Computed values

compound; case; method; result
the product complex of the gas-phase protolysis Nb((CH3)3CN)(N(CH3)2)3 + (CH3)2NNH2 → Nb(CH3N(CH3)NH)((CH3)3CN)(N(CH3)2)2 + HN(CH3)2; singlet; ωB97X-D3(BJ); "Nb-N distance (bond that the reaction breaks) 2.37 Å; Nb-N Mayer bond order (bond that the reaction breaks) 0.36; H-N distance (bond that the reaction breaks) 2.31 Å; H-N Mayer bond order (bond that the reaction breaks) 0.00; Nb-N distance (bond that the reaction forms) 2.11 Å; Nb-N Mayer bond order (bond that the reaction forms) 0.81"
gas-phase ligand exchange between NbBr5 and Al(N(CH3)2)3 to form Nb(N(CH3)2)Br4 and Al(N(CH3)2)2Br; -; ωB97X-D3(BJ); "Nb-N distance (new bond in the first product) 1.88 Å; Nb-N Mayer bond order (new bond in the first product) 1.31; Hirshfeld charge on the Nb in the first product 0.67 e; Al-Br distance (new bond in the second product) 2.26 Å; Al-Br Mayer bond order (new bond in the second product) 1.12; Hirshfeld charge on the Al in the second product 0.54 e"